First-principles data

When a 2D sheet of Hf3S4Se2 [C2/m] (2 layers) is calculated with rev-vdW-DF2, the electron affinity is 5.28 eV.
When the (010) surface of LaCu2InO4 [C2/m] (3.6 Å film) is calculated with GGA-PBE, the electron affinity is 3.28 eV.
When a 2D sheet of SnPtS2Se2 [P2/m] (1 layer) is calculated with LDA, the electron affinity is 5.02 eV.
We ran GGA-PBE on the (11-20) surface of MgZnO2 [R-3m] (9.0 Å film) and found that its electron affinity is 3.64 eV.
When a (010)-oriented SnGeTe2 surface [Cm] (8.6 Å film) is calculated with GGA-PBEsol, the electron affinity is 4.06 eV.
When the (100) surface of Li2CN2 [I4/mmm] (7.4 Å film) is calculated with GGA-PBE, the electron affinity is 1.40 eV.
We ran LDA on a (010)-oriented monoclinic ZrO2 surface (7.8 Å film) and found that its electron affinity is 1.78 eV. Experimentally, ZrO2 (phase not stated) has an electron affinity of 2.5 eV.
When a (010)-oriented InGaAl2N4 surface [Cm] (8.1 Å film) is calculated with GGA-PBEsol, the electron affinity is 4.02 eV.
We ran LDA on a 2D sheet of InGaSe2 [P3m1] (3 layers) (remark: doubtful) and found that its electron affinity is 4.61 eV.
We ran HSE06@PBE on a sheet of Sn3GeO4 [I4mm] (1 layer) and found that its electron affinity is 2.35 eV.
We ran rev-vdW-DF2 on a 2D sheet of GeBrI [P3m1] (3 layers) (remark: doubtful) and found that its electron affinity is 3.86 eV.
When a sheet of Hf3ZrSe8 [C2/m] (2 layers) is calculated with r2SCAN+D3(BJ), the electron affinity is 5.06 eV.